First-principles data

[transition-state theory on ωB97M-V//r2SCAN+rVV10] NH2-terminated α-cristobalite SiO2(101) (4.9 NH2/nm²), reaction N-H* + RuCp2 → N-Ru(C5H5)* + CpH (RuCp2 = bis(cyclopentadienyl)ruthenium), 1.63 nm² cell, gas at 10 Pa (remark: not checked against measurements; the slab has a lower form; the surface is metastable, as it has a lower form): Arrhenius activation energy for desorption of the gaseous product at 250 °C = 0.90 eV, log10 k in s⁻¹ for the product desorption step at 250 °C = 9.7